Computed values

Ti<sub>2</sub>In<sub>3</sub>(110) surface [P4/m, #83] (film thickness 9.5 Å) was studied in LDA (remark: doubtful: it includes the strain energy of another functional's geometry), where its surface energy σ equals 1.52 J m⁻². Within LDA, Ca<sub>3</sub>Ga<sub>2</sub>Ge<sub>4</sub>(010) surface [C2/m, #12] (film thickness 8.2 Å) (remark: doubtful: it includes the strain energy of another functional's geometry) is found to have a surface energy σ of 1.00 J m⁻². The (010) surface of Y2FeNiGe4 [Amm2] (8.2 Å film) was studied in MACE-MPA-0 (machine-learned potential) (remark: doubtful: the cells may differ in a second way, such as a distortion that only some of them made, so their differences needn't come from the stated change), where its surface energy σ equals 1.16 J m⁻². Within SevenNet-l3i5 (machine-learned potential), the (10-10) surface of YbAuSb [P63mc] (8.1 Å film) is found to have a surface energy σ of 0.66 J m⁻². Within PBEsol, BiGaSe<sub>3</sub>(010) surface [P2<sub>1</sub>/m, #11] (film thickness 15.6 Å) (remark: doubtful: the cells may differ in a second way, such as a distortion that only some of them made, so their differences needn't come from the stated change) is found to have a surface energy σ of 0.19 J m⁻². The (010) surface of Ru2CoNiGe4 [Cm] (3.7 Å film) was studied in vdW-DF-cx (remark: doubtful: it includes the strain energy of another functional's geometry), where its surface energy σ equals 1.75 J m⁻². Within r2SCAN+rVV10, the (100) surface of Sr2Pd2Ga [Immm] (8.6 Å film) (remark: doubtful: it includes the strain energy of another functional's geometry) is found to have a surface energy σ of 0.95 J m⁻². Hf<sub>6</sub>PtP<sub>2</sub>(10-10) surface [P-62m, #189] (film thickness 19.0 Å) was studied in MACE-MPA-0 (machine-learned potential), where its surface energy σ equals 1.25 J m⁻². HfTaC<sub>2</sub>(100) surface [P4/nmm, #129] (film thickness 9.6 Å) was studied in r²SCAN, where its surface energy σ equals 3.58 J m⁻². VCr(010) surface [Cmmm, #65] (film thickness 8.3 Å) was studied in PBEsol, where its surface energy σ equals 3.06 J m⁻². Within r2SCAN+D3(BJ)-ATM, ZnInNO(100) surface [Pca2<sub>1</sub>, #29] (film thickness 8.8 Å) is found to have a surface energy σ of 1.37 J m⁻². Within vdW-DF2, HfZr<sub>2</sub>SiC<sub>4</sub>(11-20) surface [P3m1, #156] (film thickness 3.4 Å) (remark: doubtful: it includes the strain energy of another functional's geometry) is found to have a surface energy σ of 1.14 J m⁻². Within r²SCAN, the (110) surface of RuIr [I41/amd] (6.7 Å film) is found to have a surface energy σ of 3.14 J m⁻². SrCo<sub>2</sub>GeP(100) surface [I4mm, #107] (film thickness 7.5 Å) was studied in r²SCAN, where its surface energy σ equals 1.42 J m⁻². Within r²SCAN, the (110) surface of In2PAs [Pca21] (10.3 Å film) is found to have a surface energy σ of 0.72 J m⁻². inverse perovskite Ba<sub>3</sub>SiO(001) surface (film thickness 7.4 Å) was studied in PBEsol, where its surface energy σ equals 0.39 J m⁻². Within SevenNet-l3i5 (machine-learned potential), Pt<sub>4</sub>AuSn(001) surface [P2<sub>1</sub>/m, #11] (film thickness 20.8 Å) is found to have a surface energy σ of 0.81 J m⁻². The (100) surface of Ta4W4Mo3 [C2/m] (14.3 Å film) was studied in r²SCAN, where its surface energy σ equals 3.38 J m⁻². Within r2SCAN+D3(BJ), InGaAlP<sub>3</sub>(110) surface [Cmc2<sub>1</sub>, #36] (film thickness 7.7 Å) is found to have a surface energy σ of 0.92 J m⁻². Sc<sub>3</sub>AgIn<sub>2</sub>(110) surface [P4/mmm, #123] (film thickness 4.7 Å) was studied in LDA (remark: doubtful: it includes the strain energy of another functional's geometry), where its surface energy σ equals 1.37 J m⁻². Within PET-OMAD-S (machine-learned potential), PdAu<sub>3</sub>(0001) surface [P6<sub>3</sub>/mmc, #194] (film thickness 9.4 Å) is found to have a surface energy σ of 1.10 J m⁻². Within r2SCAN+rVV10, Ca<sub>2</sub>Au<sub>6</sub>Sb(10-10) surface [P-3m1, #164] (film thickness 16.5 Å) (remark: doubtful: it includes the strain energy of another functional's geometry) is found to have a surface energy σ of 1.08 J m⁻². Within HSEsol, Mg<sub>3</sub>La<sub>4</sub>Y(110) surface [P4/mmm, #123] (film thickness 13.6 Å) (remark: doubtful: it includes the strain energy of another functional's geometry) is found to have a surface energy σ of 0.87 J m⁻². Within PET-MAD-S 1.6 (machine-learned potential), CsAgBr<sub>2</sub>(001) surface [P4/nmm, #129] (film thickness 10.1 Å) is found to have a surface energy σ of 0.10 J m⁻².